Calculated properties

InCr2Y2 in Cmmm, orthorhombic / PBEsol+DMFT / largest lasting moment of a d shell in the paramagnet: 0.535 μB / largest instantaneous moment of a d shell: 2.156 μB / mass enhancement of the quasiparticles: 1.316
SnNi2La2SiN2 in P4mm, tetragonal, superlattice period 1 + 1 / PBEsol+DMFT / largest lasting moment of a d shell in the paramagnet: 0.071 μB / largest instantaneous moment of a d shell: 0.969 μB / mass enhancement of the quasiparticles: 1.184
ScFeSiSe in C2/m, 2 + 2 superlattice / PBEsol+DMFT / largest lasting moment of a d shell in the paramagnet: 2.752 μB / largest instantaneous moment of a d shell: 2.861 μB
GaRuSc in Imma, orthorhombic / PBEsol+DMFT / largest lasting moment of a d shell in the paramagnet: 0.151 μB / largest instantaneous moment of a d shell: 1.491 μB / mass enhancement of the quasiparticles: 1.141
MoReB2 in I-4m2, tetragonal, superlattice period 1 + 1 / PBEsol+DMFT / largest lasting moment of a d shell in the paramagnet: 0.051 μB / largest instantaneous moment of a d shell: 1.714 μB / mass enhancement of the quasiparticles: 1.033
YNiCuCd in R3m / PBEsol+DMFT / largest lasting moment of a d shell in the paramagnet: 0.072 μB / largest instantaneous moment of a d shell: 0.953 μB / mass enhancement of the quasiparticles: 1.145